Hf2P3I3 [Pm], sheet, 3 layers; PBE+D3(BJ); thickness t measured between outermost atomic centres 24.82 Å
gallium telluride (GaTe), neutral antisite tellurium on the gallium sublattice (site 3 of 3) in a sheet, 36-atom cell; GGA-PBE; thickness t measured between outermost atomic centres 5.459 Å; average outward movement of the atoms coordinating the defect site 0.359 Å; largest host-atom relaxation distance 0.613 Å
GeSb2SeTe3, tin at the antimony position (next to 6 Te) in a sheet, 25% Sn; DFT-LDA; thickness t measured between outermost atomic centres 10.67 Å; average distance from the impurity site to the 6 nearest atoms 3.046 Å; relative change in area per atom -0.992 %
Sb4S3Te3, neutral Te vacancy (6-fold site) in a sheet, 20-atom cell; GGA-PBE; thickness t measured between outermost atomic centres 7.892 Å; average outward movement of the atoms coordinating the defect site -0.119 Å; largest host-atom relaxation distance 0.813 Å
Ga8Se5S3, neutral S vacancy (site 1 of 3) in a sheet, 32-atom cell; GGA-PBEsol; thickness t measured between outermost atomic centres 4.851 Å; average outward movement of the atoms coordinating the defect site -0.224 Å; largest host-atom relaxation distance 0.435 Å
tin oxide (SnO2), indium at the tin position in a sheet, 8.33% In; GGA-PBE; thickness t measured between outermost atomic centres 2.026 Å; average distance from the impurity site to the 6 nearest atoms 2.181 Å; relative change in area per atom 0.696 %
Hf3S4Se2, neutral S-on-Se antisite (site 1 of 2) in a sheet, 27-atom cell; GGA-PBE; thickness t measured between outermost atomic centres 3.086 Å; average outward movement of the atoms coordinating the defect site -0.013 Å; largest host-atom relaxation distance 0.020 Å
tungsten niobium telluride (WNbTe4), neutral tellurium vacancy (next to 1 Nb and 2 W) in a sheet, 36-atom cell; r²SCAN; thickness t measured between outermost atomic centres 4.140 Å; average outward movement of the atoms coordinating the defect site -0.304 Å; largest host-atom relaxation distance 0.491 Å
Hf3SnSe2S6, neutral Se vacancy in a sheet, 36-atom cell; r²SCAN; thickness t measured between outermost atomic centres 3.482 Å; average outward movement of the atoms coordinating the defect site 0.187 Å; largest host-atom relaxation distance 0.473 Å
Bi2InSbTe6, neutral tellurium vacancy (next to 3 Bi, 1 In and 2 Sb) in a sheet, 20-atom cell; GGA-PBEsol; thickness t measured between outermost atomic centres 7.330 Å; average outward movement of the atoms coordinating the defect site -0.116 Å; largest host-atom relaxation distance 0.401 Å
tantalum selenide (TaSe2), neutral tantalum vacancy in a sheet, 36-atom cell; GGA-PBE; thickness t measured between outermost atomic centres 3.301 Å; average outward movement of the atoms coordinating the defect site -0.015 Å; largest host-atom relaxation distance 0.109 Å
MnPS3, neutral phosphorus vacancy in a sheet, 30-atom cell; GGA-PBE (remark: not the ground state); thickness t measured between outermost atomic centres 3.535 Å; average outward movement of the atoms coordinating the defect site -0.365 Å; largest host-atom relaxation distance 1.068 Å